Calculated properties

At the r²SCAN+D3(BJ) level, S-site Se (site 1 of 4) in Zr₂TiVS₈ (P3̄m1, no. 164) (on 1 of 24 sublattice sites) shows a M_tot per cell of 3.001 Bohr magnetons and a largest on-site spin moment of 1.292 Bohr magnetons.
At the PBEsol level, a neutral Ge-site vacancy in Ti₆FeGe₂ (P6̄2m, no. 189) (27 atoms per supercell) shows a D(E) averaged from about 0.4 eV below to about 0.4 eV above EF of 1.160 states/eV per atom.
At the r²SCAN+rVV10 level, a (112̄0) slab of Co₅NiCu (R3m, no. 160) (t_film = 6.1 Å) shows an E_vac − EF of 4.55 eV.
At the SCAN+rVV10 level, the (001) surface of CaGeO3 perovskite (Pnma) (5.3 Å film) shows an EA of 2.41 eV.
At the r2SCAN level, ordered HgS₀.₅Te₀.₅ (Fdd2, no. 43) shows a volume per atom of 30.6 A^3/atom.
At the PET-MAD-S 1.6 (machine-learned potential) level, Ti₂GaC (R3̄m, no. 166) (remark: without LO-TO splitting) shows a highest-frequency Γ mode without LO–TO splitting of 627 cm-1.
According to r2SCAN, ordered Hg₀.₁₂₅Zn₀.₈₇₅S (Cm, no. 8) has a unit-cell edge length a of 26.21 Å, a b-axis lattice constant of 3.841 Å and a lattice constant c of 6.678 Å.
At the r²SCAN+rVV10 level, Fe₃CoNi₆ (P2₁/m, no. 11) shows a calculated band gap of 0.00 eV.
According to EAM (force field), a (010) slab of Co₃PdNi₆ (P2₁/m, no. 11) (t_film = 7.0 Å) has a surface energy σ of 1.86 J m-2.
According to PBEsol+SOC, Ni substituting for Ga in β-GaSe (P63/mmc) (1 in 16) (remark: doubtful: the moment doesn't fit the electron count, so bands are partly filled on this k-mesh) has a M_tot per cell of 0.769 Bohr magnetons, a largest on-site spin moment of 0.486 Bohr magnetons and a maximum absolute m_orb over all atomic sites of 0.171 Bohr magnetons.
At the r2SCAN level, Zn-site Cu in BeZnS₂ (Pna2₁, no. 33) (on 1 of 8 sublattice sites) shows a substitution energy E_sub of 2.01 eV.
At the HISS level, a (001) slab of CaCO₃ (P1̄, no. 2) (t_film = 6.2 Å) shows an ionisation energy of 7.78 eV.
According to r2SCAN, a (100)-cut slab of AgCu₇ (~7 Å thick, outermost Ag replaced by Ti) has a D(E) averaged from about 0.2 eV below to about 0.2 eV above EF of 0.508 states/eV per atom.
At the r2SCAN level, the (010) surface of MgCd5Te6 (Cm) (13.7 Å film) shows an ionisation energy of 5.69 eV.
According to PBEsol, Au-site Zn in Cs₅AuAs₂ (R3̄m, no. 166) (on 1 of 4 sublattice sites) has a calculated largest spacing between adjacent energy levels near the Fermi level of 0.665 eV and a calculated ε(lowest unoccupied) − ε(highest occupied) of 0.000 eV.
At the LDA level, a (110) slab of ordered Cd₀.₅Hg₀.₅S (I4̄2d, no. 122) (t_film = 8.3 Å) shows a calculated direct gap Eg,dir of 1.059 eV.